Simulation summary

Formula  Space group  Case  Theory  Remark  Result
wurtzite zinc oxide  P6₃mc, No. 186  fluorine substitutional on oxygen next to a vacant zinc site, most stable geometry for each charge state  HSE06  not checked against measurements  defect relaxation volume for q = 0 5.4 Å^3; strain derivative of the formation energy in charge state 0 under tensile biaxial strain in the (001) plane -60 meV/%; minimum ∂E_form/∂ε over orientations, uniaxial tension along [100] with lateral relaxation, charge state 0 -24 meV/%; highest slope of formation energy vs. tensile strain among defect orientations, uniaxial stress along [100], charge 0 -6 meV/%
O₂ adsorbed on Si-terminated t-MoSi₂(112)  -  -  rev-vdW-DF2  the surface itself rearranges; some starts fell apart, so it may be short-lived  ΔE_ZPE upon adsorption 0.04 eV; total net Bader charge summed over the adsorbate atoms -1.62 e; work function change upon adsorption at one adsorbate per 1.24 nm² 0.48 eV; highest harmonic wavenumber of the adsorbate 593 cm-1
second transition state in the aqueous cleavage of the In-N bond of [In(OH)3-NH2]⁻ (a cluster model of InN in an alkali) by HF with H3O⁺  -  3 further explicit waters, etchant at 1 mol/L, its parts already together, a path on which the metal first binds the new group; at this point: In-N breaks  ωB97M-V/SMD//B3LYP-D4  -  In-N Wiberg bond order (bond to the leaving group) 0.08; IAO partial charge of the central In 1.61 e; charge of the departing N atom in the intrinsic atomic orbital basis -0.84 e
clean RuAl(110)  -  surface Al atom (bonded to 6 Ru and 4 Al, and to Cl of the adsorbate; 0.1 Å below the adsorbate-free surface's top heavy atom) beside reacted TaCl5 (split into Cl4Ta (on Al and Ru) and Cl (on Al and Ru)), at a coverage of 1.00/nm²  r2SCAN+rVV10  other products may be lower  min. Al-Ru bond distance 2.51 angstrom; max. Al-Ru bond distance 2.68 angstrom; length of the shortest aluminum–aluminum bond 2.89 angstrom; longest Al–Al bond length 2.99 angstrom; d(Al–Cl_ads) 2.42 angstrom
a-SiO₂ (4.1 OH/nm²)  -  reaction O-H* + RuO4 → O-RuO3(OH)* at a full inhibitor layer of trimethoxy(phenyl)silane (bound by SiPh(OMe)3 + H* → SiC8H11O2* + CH4O; 2.1 per nm²), less one molecule per cell,, A = 1.45 nm², P = 10 Pa  transition-state theory on HSE06-D3(BJ)//r2SCAN+rVV10  not checked against measurements; a lower path may exist; its electronic state is in doubt; one patch of a glass that a learned potential made; the product can fall back, so it assumes a further step that takes 1 s; the reference layer relaxed to a lower form; the slab has a lower form; with estimated vibrations  log10 of the site-normalised net rate (s⁻¹) at 150 °C, parallel reactions not considered -24.8; log10 of the site-normalised net rate (s⁻¹) at 250 °C, parallel reactions not considered -22.4; log10 of the site-normalised net rate (s⁻¹) at 350 °C, parallel reactions not considered -20.7
amorphous indium gallium oxide with an atomic In:Ga ratio of 1:1  -  O atom (bonded to 2 In and 1 Ga; to 3 In and 1 Ga without the defect; 2.29 Å from the defect) at an O vacancy (charge 0; the missing O was bonded to 1 In and 2 Ga; nearest metals Ga at 1.7 Å, Ga at 1.7 Å, In at 2.5 Å, In at 2.9 Å and Ga at 3.2 Å)  r²SCAN  such values missed their lab check; a learned potential made the glass  C_Q(¹⁷O) 4.97 MHz; EFG asymmetry parameter η 0.44
γ-InSe  R3m  interstitial H  HSE06  a lower state may be missing  (+1/-1) level relative to the valence band maximum 0.82 eV; (+1/-1) level's depth below the conduction band minimum 0.34 eV
reaction Si(CH3)(OC(CH3)(CHC(CH3)(O)))* → acac* + SiCH3* on Mo(110)  -  acac: acetylacetonate  harmonic transition-state theory on rev-vdW-DF2  this method missed its lab check on barriers  log10 of the forward rate coefficient in s⁻¹ at 200 °C 12.6; log10 of the forward rate coefficient in s⁻¹ at 300 °C 12.6; log10 of the forward rate coefficient in s⁻¹ at 400 °C 12.7; log₁₀(k_−1/s⁻¹), reverse step, per site with θ = 1 for each reacting adsorbate, T = 300 °C 5.2